Relaxed structures from a DFT study of the aqueous equilibrium [Bi(H3SiO4)(H2O)7]²⁺ + H3SiO4⁻ ⇌ [Bi(H3SiO4)2(H2O)3]⁺ + 4 H2O; ligand, in any protonation state: silicate

They can include metastable forms and fragments. Learned potentials proposed many of the starting structures.

A dissolved species (1 Bi, 15 H, 10 O and 1 Si atoms, charge +2, singlet), relaxed in B3LYP-D4 in a continuum of water:
27
pbc="F F F"
Bi -0.509 -0.149 0.921
O -0.039 -0.865 -1.061
Si 0.947 -0.367 -2.226
O 0.41 1.136 -2.65
O 2.496 -0.146 -1.696
O 1.041 -1.402 -3.486
O -2.898 0.141 0.165
O -0.777 1.981 -0.336
O 1.81 0.779 0.86
O 1.156 -1.906 1.702
O -0.508 1.944 2.653
O -1.714 -2.385 1.135
H 0.911 1.671 -3.284
H 3.096 -0.908 -1.66
H 0.227 -1.763 -3.871
H -3.061 1.08 -0.028
H -3.56 -0.11 0.832
H -0.366 1.898 -1.231
H -0.311 2.707 0.11
H 1.799 1.751 0.864
H 2.279 0.521 0.032
H 0.814 -2.468 2.418
H 1.958 -1.489 2.06
H -1.408 2.276 2.8
H -0.2 1.67 3.532
H -1.134 -3.138 0.929
H -2.459 -2.461 0.515

A dissolved species (1 Bi, 15 H, 10 O and 1 Si atoms, charge +2, singlet), relaxed in B3LYP-D4 in a continuum of water:
27
pbc="F F F"
Bi -0.488 -0.149 0.911
O -0.003 -0.88 -1.058
Si 0.98 -0.382 -2.226
O 0.43 1.113 -2.662
O 2.526 -0.144 -1.697
O 1.079 -1.426 -3.478
O -2.851 0.067 0.065
O -0.776 1.97 -0.359
O 1.814 0.819 0.845
O 1.229 -1.843 1.7
O -0.485 1.962 2.632
O -1.562 -2.458 1.019
H 0.925 1.647 -3.301
H 3.128 -0.903 -1.646
H 0.268 -1.804 -3.851
H -3.084 1.001 -0.074
H -3.521 -0.284 0.676
H -0.361 1.885 -1.252
H -0.316 2.701 0.086
H 1.788 1.79 0.822
H 2.294 0.546 0.029
H 0.832 -2.559 2.222
H 1.912 -1.45 2.267
H -1.39 2.236 2.852
H -0.088 1.72 3.485
H -2.099 -2.635 0.228
H -2.18 -2.539 1.766

A dissolved species with 12 outer waters (1 Bi, 41 H, 23 O and 1 Si atoms, charge +2, singlet), relaxed in B3LYP-D4 in a continuum of water:
66
pbc="F F F"
Bi 0.548 -0.355 -1.493
O 0.515 0.859 0.276
Si -0.494 1.248 1.447
O 0.012 2.634 2.2
O -1.99 1.525 0.843
O -0.495 -0.019 2.509
O 0.504 -0.263 -4.311
O -0.682 -1.917 0.412
O -0.279 -2.874 -2.405
O 2.274 -1.673 -0.235
O 0.398 1.995 -2.366
O 2.811 0.587 -1.817
O -1.966 0.171 -1.574
H 0.322 2.664 -1.648
H -2.428 -0.705 -1.51
H -0.31 0.284 -4.415
H 0.011 -3.036 -3.335
H -0.743 -1.454 1.272
H -0.971 0.074 3.383
H 1.962 -2.612 -0.197
H 2.928 1.411 -1.264
H 0.978 2.579 2.441
H -2.729 1.817 1.447
H -2.186 0.675 -0.754
H 2.29 -1.36 0.705
H 0.21 -3.495 -1.825
H 1.232 0.303 -4.612
H 3.419 -0.067 -1.434
H -1.595 -2.095 0.116
H -0.382 2.093 -2.949
O 1.451 -6.414 1.082
H 2.097 -6.327 1.801
H 0.669 -6.802 1.507
O -2.743 -2.389 -1.415
H -3.522 -2.85 -1.758
H -1.958 -2.721 -1.92
O -1.78 3.113 4.28
H -1.66 3.88 4.86
H -1.043 3.134 3.627
O -1.717 1.322 -4.026
H -2.473 1.613 -4.557
H -2.077 0.918 -3.203
O -1.717 0.405 4.847
H -1.808 1.386 4.803
H -2.626 0.067 4.876
O 0.392 -2.891 -5.057
H 0.493 -1.916 -4.945
H 1.273 -3.213 -5.302
O 2.67 2.118 2.475
H 2.655 1.137 2.496
H 2.919 2.339 1.55
O 3.071 2.771 -0.253
H 3.795 3.371 -0.487
H 2.241 3.3 -0.348
O 0.956 -4.034 -0.22
H 1.105 -4.872 0.278
H 0.274 -3.519 0.26
O 0.58 3.935 -0.349
H 0.419 4.878 -0.505
H 0.29 3.758 0.568
O -3.838 2.342 2.601
H -4.392 3.07 2.278
H -3.239 2.747 3.27
O 2.227 -0.722 2.364
H 2.583 -1.3 3.056
H 1.268 -0.63 2.561

A dissolved species with 12 outer waters (1 Bi, 37 H, 21 O and 1 Si atoms, charge +2, singlet), relaxed in B3LYP-D4 in a continuum of water:
60
pbc="F F F"
Bi 2.04 0.187 -1.015
O -0.011 0.336 -0.375
Si -1.253 -0.698 -0.348
O -1.675 -1.072 -1.891
O -0.744 -2.051 0.449
O -2.558 -0.045 0.392
O 1.933 -2.226 -0.275
O 2.726 2.504 -0.516
O 1.034 -1.377 -2.807
O 1.226 1.493 -2.91
O 2.399 0.224 1.442
H 1.313 -2.266 -2.529
H 1.708 -0.304 1.927
H 0.328 1.223 -3.251
H 2.203 3.174 -1.029
H 1.038 -2.391 0.095
H -2.407 -1.736 -2.029
H -1.297 -2.885 0.372
H -2.432 0.218 1.341
H 1.145 2.457 -2.697
H 2.614 2.752 0.434
H 2.595 -2.559 0.392
H 0.055 -1.396 -2.758
H 2.331 1.141 1.814
O 0.398 -1.066 2.762
H 0.646 -1.667 3.48
H -0.002 -1.63 2.061
O -5.049 -1.126 -0.281
H -4.227 -0.697 0.05
H -5.453 -1.534 0.5
O -1.107 4.467 -0.542
H -0.986 3.773 0.154
H -1.927 4.228 -0.999
O -2.293 -4.177 0.101
H -2.838 -3.875 -0.664
H -1.807 -4.952 -0.22
O 3.812 -3.188 1.39
H 3.457 -3.568 2.208
H 4.298 -2.373 1.673
O 4.938 -0.758 1.894
H 4.057 -0.325 1.798
H 5.222 -0.563 2.8
O -0.456 2.523 1.254
H -0.244 1.78 0.639
H -1.021 2.102 1.936
O -1.219 0.831 -3.843
H -1.82 1.589 -3.782
H -1.543 0.188 -3.173
O -1.782 0.682 2.894
H -1.034 0.066 3.073
H -2.347 0.666 3.681
O -3.686 -2.832 -1.875
H -4.336 -2.288 -1.357
H -4.152 -3.156 -2.661
O 2.071 2.807 2.085
H 1.089 2.845 1.934
H 2.282 3.364 2.849
O 1.107 4.047 -2.017
H 0.269 4.265 -1.524
H 1.367 4.843 -2.504

A dissolved species with 12 outer waters (27 H, 16 O and 1 Si atoms, charge -1, singlet), relaxed in B3LYP-D4 in a continuum of water:
44
pbc="F F F"
O 0.001 -2.016 2.052
Si 0.648 -0.65 1.369
O 2.236 -0.604 1.811
O -0.064 0.612 2.171
O 0.438 -0.6 -0.214
H 0.121 -2.86 1.546
H 2.853 -0.098 1.233
H -1.059 0.656 2.171
O 0.3 3.103 0.929
H 0.243 2.274 1.456
H 1.262 3.223 0.747
O -0.777 -2.541 -1.417
H -0.501 -2.561 -2.345
H -0.282 -1.762 -0.987
O -3.319 -1.812 -0.61
H -2.452 -2.089 -0.988
H -3.309 -0.83 -0.66
O -2.813 -2.085 2.106
H -1.831 -2.108 2.142
H -3.019 -2.067 1.14
O 3.01 3.401 0.392
H 3.364 2.49 0.244
H 3.156 3.866 -0.446
O 1.128 1.884 -3.287
H 0.451 1.868 -2.563
H 1.572 2.741 -3.195
O 2.433 -0.222 -1.932
H 1.685 -0.412 -1.292
H 2.084 0.511 -2.486
O 3.843 0.813 0.074
H 4.788 0.604 0.027
H 3.43 0.442 -0.759
O -2.766 0.694 2.176
H -2.992 0.887 1.238
H -2.9 -0.281 2.254
O 0.181 -4.247 0.48
H -0.195 -3.774 -0.304
H -0.489 -4.902 0.727
O -0.626 1.597 -1.206
H -0.347 2.261 -0.53
H -0.234 0.74 -0.846
O -3.172 0.993 -0.558
H -3.808 1.578 -0.995
H -2.269 1.282 -0.865

A dissolved species (1 Bi, 16 H, 13 O and 2 Si atoms, charge +1, singlet), relaxed in B3LYP-D4 in a continuum of water:
32
pbc="F F F"
Bi -1.046 0.613 0.381
O -1.155 -0.752 -1.327
Si -0.195 -1.146 -2.548
O 0.958 -2.251 -2.195
O -0.978 -1.855 -3.809
O 0.472 0.295 -3.049
O 1.126 0.453 0.327
Si 2.178 -0.627 0.863
O 3.661 -0.519 0.178
O 1.74 -2.176 0.484
O 2.24 -0.431 2.505
O -0.445 2.988 1.474
O -0.586 2.151 -1.43
O -0.892 -1.778 1.443
O -0.193 0.777 3.13
O -3.467 1.402 -0.559
H 1.298 -2.279 -1.273
H -1.634 -1.326 -4.287
H 1.124 0.313 -3.766
H 4.148 0.315 0.248
H 0.857 -2.401 0.843
H 2.787 -1.028 3.038
H -0.333 2.597 2.363
H -1.215 3.574 1.544
H -0.097 1.639 -2.127
H 0.01 2.862 -1.14
H -1.578 -2.358 1.073
H -1.037 -1.778 2.404
H -0.735 0.319 3.79
H 0.674 0.314 3.125
H -4.176 0.852 -0.187
H -3.511 1.243 -1.516

A dissolved species (1 Bi, 14 H, 12 O and 2 Si atoms, charge +1, singlet), relaxed in B3LYP-D4 in a continuum of water:
29
pbc="F F F"
Bi 0.646 -0.65 1.321
O -0.872 0.447 0.304
Si -1.793 0.18 -0.981
O -2.899 -0.965 -0.542
O -2.479 1.596 -1.419
O -0.926 -0.362 -2.282
O 2.091 -0.016 -0.196
Si 2.258 1.247 -1.17
O 1.801 2.561 -0.256
O 1.402 1.156 -2.56
O 3.793 1.468 -1.717
O 1.102 1.603 2.149
O 0.362 -2.312 -0.616
O -1.667 -2.217 1.631
O -1.025 -0.169 3.369
H -3.475 -1.369 -1.209
H -3.094 1.622 -2.167
H -0.48 -1.214 -2.104
H 1.809 3.451 -0.64
H 0.559 0.65 -2.545
H 4.478 1.677 -1.065
H 1.395 2.139 1.366
H 1.841 1.619 2.781
H -0.085 -3.135 -0.357
H 1.233 -2.576 -0.958
H -1.543 -3.176 1.563
H -2.245 -1.966 0.877
H -0.621 -0.328 4.237
H -1.566 -0.961 3.185

A dissolved species (1 Bi, 12 H, 11 O and 2 Si atoms, charge +1, singlet), relaxed in B3LYP-D4 in a continuum of water:
26
pbc="F F F"
Bi 1.198 0.359 -1.439
O -0.649 -0.65 -1.116
Si -1.248 -1.693 -0.053
O -0.293 -3.035 -0.146
O -1.286 -1.107 1.49
O -2.828 -2.012 -0.326
O 0.398 2.047 -0.341
Si -0.192 2.362 1.119
O -0.475 3.959 1.354
O 0.956 1.768 2.172
O -1.643 1.69 1.47
O 1.762 -0.408 0.814
O -0.145 1.191 -3.365
O 1.859 -2.194 -1.688
H -0.463 -3.804 0.419
H -0.459 -1.153 1.995
H -3.112 -2.236 -1.224
H 0.2 4.593 1.072
H 0.753 1.753 3.12
H -1.652 0.711 1.545
H 1.645 0.326 1.472
H 2.679 -0.72 0.887
H 0.105 2.09 -3.639
H -1.09 1.243 -3.138
H 2.743 -2.383 -1.334
H 1.234 -2.698 -1.12

A dissolved species (1 Bi, 10 H, 10 O and 2 Si atoms, charge +1, singlet), relaxed in B3LYP-D4 in a continuum of water:
23
pbc="F F F"
Bi 0.508 -2.145 0.451
O 2.029 1.191 1.422
Si 1.828 1.061 -0.214
O 1.419 -0.464 -0.489
O 3.162 1.563 -1.016
O 0.609 2.033 -0.744
O -1.291 -1.091 0.818
Si -2.315 -0.099 0.059
O -1.924 1.48 0.138
O -2.331 -0.638 -1.512
O -3.812 -0.131 0.722
O 1.18 -1.091 2.552
O -0.463 -2.531 -1.76
H 0.186 -2.384 -2.47
H 1.899 -1.583 2.984
H -4.262 -0.986 0.797
H 4.028 1.214 -0.759
H -2.794 -0.13 -2.195
H 0.773 2.98 -0.875
H -1.035 1.748 -0.195
H -1.178 -1.852 -1.889
H 1.548 -0.192 2.342
H 2.235 2.046 1.832

A dissolved species with 12 outer waters (1 Bi, 36 H, 23 O and 2 Si atoms, charge +1, singlet), relaxed in B3LYP-D4 in a continuum of water:
62
pbc="F F F"
Bi 1.824 0.511 -2.128
O 0.781 -0.818 -0.875
Si -0.426 -1.36 0.014
O 0.016 -2.889 0.444
O -0.739 -0.46 1.352
O -1.87 -1.337 -0.778
O 0.676 2.155 -1.312
Si 0.339 2.837 0.102
O -0.024 4.42 -0.08
O 1.655 2.679 1.084
O -0.968 2.153 0.862
O 3.291 1.062 -0.328
O -0.156 0.384 -3.739
O 3.374 -1.649 -2.05
H -0.658 -3.467 0.905
H -0.144 -0.538 2.15
H -1.841 -1.595 -1.747
H -0.505 4.645 -0.92
H 1.53 2.528 2.058
H -0.888 1.188 1.091
H 2.801 1.613 0.337
H 3.638 0.246 0.13
H 0.156 0.525 -4.648
H -0.829 1.109 -3.565
H 3.806 -1.584 -1.168
H 2.775 -2.43 -1.953
O -1.996 2.243 -3.192
H -2.424 1.874 -2.366
H -2.696 2.253 -3.863
O -3.866 -2.823 0.454
H -3.239 -2.22 -0.008
H -4.363 -2.252 1.06
O 1.181 2.15 3.689
H 0.259 2.511 3.776
H 1.712 2.582 4.375
O 2.329 -2.501 2.086
H 1.594 -2.789 1.505
H 1.922 -1.804 2.648
O 1.706 -3.827 -1.614
H 1.126 -3.593 -0.855
H 2.2 -4.608 -1.322
O 0.879 -0.542 3.467
H 1.057 0.419 3.632
H 0.458 -0.875 4.275
O -3.003 1.264 -0.907
H -2.697 0.332 -0.865
H -2.425 1.721 -0.261
O -1.36 3.056 3.465
H -2.049 2.53 3.9
H -1.373 2.771 2.523
O -1.89 -4.347 1.592
H -1.894 -4.26 2.558
H -2.687 -3.846 1.282
O 4.176 -1.267 0.584
H 3.518 -1.744 1.164
H 5.042 -1.363 1.006
O -1.597 -1.931 -3.334
H -2.411 -1.917 -3.859
H -1.095 -1.125 -3.603
O -1.354 4.837 -2.406
H -1.568 3.932 -2.741
H -0.781 5.226 -3.084

A dissolved species with 12 outer waters (1 Bi, 38 H, 24 O and 2 Si atoms, charge +1, singlet), relaxed in B3LYP-D4 in a continuum of water:
65
pbc="F F F"
Bi 0.684 -1.935 1.46
O -1.062 -0.816 0.964
Si -2.16 -0.923 -0.206
O -3.076 -2.249 0.091
O -3.043 0.452 -0.308
O -1.426 -1.06 -1.688
O 1.847 -0.684 0.08
Si 1.73 0.792 -0.532
O 1.383 1.847 0.698
O 0.534 0.869 -1.674
O 3.077 1.273 -1.321
O 1.069 0.093 2.817
O 0.367 -2.997 -0.786
O -1.352 -3.819 1.609
O -0.629 -2.178 3.799
H -3.734 -2.558 -0.587
H -3.102 0.97 0.539
H -0.844 -1.853 -1.709
H 1.971 2.622 0.92
H -0.133 0.139 -1.698
H 3.758 1.859 -0.886
H 1.218 0.825 2.17
H 0.223 0.324 3.28
H 0.137 -3.953 -0.706
H 1.2 -2.947 -1.336
H -1.056 -4.573 1.057
H -2.075 -3.4 1.091
H -1.101 -1.323 3.913
H -1.286 -2.815 3.472
O 0.673 5.591 0.724
H -0.004 4.871 0.771
H 0.399 6.244 1.386
O -2.825 1.834 2.008
H -2.156 2.475 1.646
H -3.563 2.374 2.332
O 3.44 -0.587 -3.383
H 2.687 -0.219 -3.898
H 3.525 0.054 -2.645
O -0.943 3.353 0.796
H -0.16 2.755 0.824
H -1.287 3.22 -0.122
O -0.338 -5.608 -0.292
H 0.378 -6.235 -0.099
H -0.936 -6.079 -0.894
O 2.597 -2.931 -2.261
H 2.562 -3.563 -2.995
H 2.884 -2.073 -2.673
O -1.39 0.482 3.937
H -1.956 0.964 3.284
H -1.503 0.944 4.781
O 2.779 4.023 1.358
H 2.074 4.698 1.162
H 2.941 4.077 2.312
O -4.842 -3.008 -1.783
H -4.522 -3.739 -2.336
H -5.685 -3.324 -1.422
O 1.196 0.752 -4.392
H 0.493 0.227 -4.804
H 0.913 0.86 -3.456
O 4.786 2.98 -0.208
H 5.444 2.581 0.382
H 4.16 3.456 0.386
O -1.746 2.577 -1.728
H -0.881 2.134 -1.85
H -2.311 1.859 -1.371
